First-principles data

crystal, system, theory, remark, result
reaction Rh(EtCp)(cod)* → Rh(cyclo[C(CHCH3)CHCHCHCH])(cod)* + H* on Rh(211), "cod: 1,5-cyclooctadiene", RPBE//rev-vdW-DF2, "an adsorbate's ring lies on the surface, and has nearly left its metal; the reactant is unbound in this method, so this means little", activation energy from the adsorbed reactant 0.72 eV
the reaction SiH2I2* → SiHI2* + H* on Si-terminated C54-TiSi2(111) precovered with 10.3 CH3 per nm², 1.36 nm² cell, optB88-vdW//rev-vdW-DF2, "the same calculation in rev-vdW-DF2 missed its lab check on clean surfaces' barriers; the surface itself rearranges; the layer rearranges into a lower form than its reference; the layer has a lower arrangement that the search missed; counts from the reactant's rearranged layer; may include a further rebuilding of the surface; the barrier may be too low, as DFT didn't follow the whole path", activation energy from the adsorbed reactant 1.54 eV
the reaction SiIN(CH3)2* → N(CH3)2* + SiI* on Mo/Si-terminated tetragonal MoSi2(110), -, rev-vdW-DF2, this method missed its lab check; an adsorbate has partly split, activation energy from the adsorbed reactant 1.04 eV
reaction Mo(CH2CHCH2)Cp(CO)2* → Mo(cyclo[CCHCHCHCH])(CH2CHCH2)(CO)2* + H* on Mo(321) precovered with 10.8 O per nm², in-plane cell area 1.67 nm², rev-vdW-DF2, "this method missed its lab check on clean surfaces' barriers; an adsorbed state may be short-lived; it may split as it lands; the barrier may be far too high, as the path may not begin at the reactant's lowest pose", activation energy from the adsorbed reactant 0.89 eV
the reaction Ir(MeCp)(chd)* → Ir(cyclo[CH2CHCHCHCHCH])(MeCp)* + H* on Ir(211), "chd: 1,3-cyclohexadiene", RPBE//rev-vdW-DF2, "an adsorbate's ring lies on the surface, and has nearly left its metal; DFT didn't follow the whole path", activation energy from the adsorbed reactant 0.99 eV
Al(N(CH3)2)* decomposition to Al* and N(CH3)2* on aluminum-terminated Ni2Al3(10-11), -, r2SCAN+rVV10//rev-vdW-DF2, the same calculation in rev-vdW-DF2 missed its lab check, activation energy from the adsorbed reactant 0.92 eV
the reaction HfBr4* → HfBr3* + Br* on Hf/N-terminated HfN(100), -, r2SCAN+rVV10//rev-vdW-DF2, the same calculation in rev-vdW-DF2 missed its lab check, activation energy from the adsorbed reactant 0.91 eV; transition-state energy relative to the gas-phase reactant -4.24 eV
decomposition of surface-bound HCHO to surface-bound HCO and H on Ru(0001) with 2.0 coadsorbed CH2CHCHCH2 per nm², in-plane cell area 1.02 nm², r2SCAN+rVV10//rev-vdW-DF2, the same calculation in rev-vdW-DF2 missed its lab check on clean surfaces' barriers, "activation energy from the adsorbed reactant 0.15 eV; ΔE_a,app (covered − clean), with gas-phase reference states -0.06 eV"